Compound, Symmetry, Functional, Elastic constant (C11) [GPa], Elastic constant (C12) [GPa], Elastic constant (C13) [GPa], Elastic constant (C33) [GPa], Elastic constant (C44) [GPa], Elastic constant (C14) [GPa]
Fe2H6HfTh, R-3m, r2SCAN, 283, 86.8, 88.8, 220, 79.3, -10.8